{"formula": "Cu2SnBi", "sg": "P-3m1", "case": "(10-10) slab, film thickness 3.7 Å", "xc": "SOGGA", "work function [eV]": 4.25}
{"formula": "TaPd", "sg": "P4/nmm", "case": "Lu_Pd defect, 1 out of 16", "xc": "DFT (r2SCAN)", "density of states within about 0.4 eV of the Fermi level [states/eV per atom]": 0.664}
{"formula": "RuPt4Pd3", "sg": "I4/mmm", "xc": "DFT (r2SCAN)", "density of states within about 0.4 eV of the Fermi level [states/eV per atom]": 1.386}
{"formula": "Li2BaGeO4", "sg": "I-42m", "case": "(100) surface, 13.4 Å film", "xc": "r²SCAN+D3(BJ)-ATM", "theoretical smallest direct gap [eV]": 3.586}
{"formula": "LaPd4Ag2", "sg": "I4/mmm", "case": "Au substituting for Ag, 1 in 8", "xc": "DFT (r2SCAN)", "substitution energy [eV]": -0.38}
{"formula": "Ge3SiC", "sg": "Cm", "case": "B_C defect (next to 3 Ge and 1 Si), 1 out of 6", "xc": "DFT-LDA", "density of states within about 0.4 eV of the Fermi level [states/eV per atom]": 0.094}
{"formula": "KLiZnO2", "sg": "C2/m", "case": "(100) surface, 9.3 Å film", "xc": "HISS", "theoretical band gap [eV]": 3.41}
{"formula": "CuGeAsSe", "sg": "R3m", "case": "(11-20) surface, 3.9 Å film", "xc": "hybrid DFT (HSE06)", "remark": "doubtful: it includes the strain energy of another functional's geometry", "surface energy [J/m2]": 0.37}
{"formula": "Pd6NiAg", "sg": "P4/mmm", "case": "Pd_Ag^0 defect, 32-atom host supercell, chemical potentials taken from the elemental phases", "xc": "TM", "remark": "doubtful: it includes the strain energy of another functional's geometry", "defect formation energy [eV]": 0.04}
{"formula": "MgLa2Y", "sg": "P4mm", "case": "(110) slab, film thickness 5.2 Å", "xc": "DFT (r2SCAN)", "density of states within about 0.2 eV of the Fermi level [states/eV per atom]": 1.545}
{"formula": "SrZn5", "sg": "P6/mmm", "xc": "r²SCAN+SOC", "density of states within about 0.4 eV of the Fermi level [states/eV per atom]": 0.359}
{"formula": "RuCoNi2", "sg": "R-3m", "xc": "SevenNet-l3i5 (machine-learned potential)", "volume [Å³/atom]": 11.7}
{"formula": "Hf4C3N", "case": "film with its surfaces parallel to the (110) planes, ~11 Å slab cut parallel to {100} of the cubic parent structure, with Si occupying the outermost C sites", "xc": "rev-vdW-DF2", "density of states within about 0.2 eV of the Fermi level [states/eV per atom]": 0.267}
{"formula": "lead dioxide", "sg": "Pnma", "case": "Sn_Pb defect, 1 out of 8", "xc": "hybrid DFT (HSE06)", "density of states within about 0.4 eV of the Fermi level [states/eV per atom]": 0.083}
{"formula": "Zn3Al2Sn3N8", "sg": "Pm", "case": "Pb_Sn defect (site 1 of 3), 1 out of 6", "xc": "OFR2", "remark": "doubtful: it includes the strain energy of another functional's geometry", "substitution energy [eV]": 1.65}
{"formula": "CdBe2S3", "sg": "Cc", "xc": "MS2", "theoretical band gap [eV]": 3.43}